Simulation summary

crystal & case & method & remark & result \\
\hline
bond scission of adsorbed CH$_3$CH$_2$C(O)CHCHCHCH that gives CH$_3$CHC(O)CHCHCHCH* and H* on nickel (111) & - & r2SCAN+rVV10//rev-vdW-DF2 & the same calculation in rev-vdW-DF2 missed its lab check & activation energy (E$_a$) relative to the adsorbed reactant state 0.39 eV \\
N on O's site in amorphous In-Zn oxide (In:Zn = 5:1) & charge -1, as a nitride ion, with N bonded to Zn at 1.93 Å, In at 2.24 Å, In at 2.34 Å, In at 2.36 Å, In at 2.39 Å & DFT (r2SCAN) & a learned potential made the glass & highest harmonic wavenumber of the defect with the host atoms frozen 565 1/cm; QTAIM charge of that N atom -1.54 e \\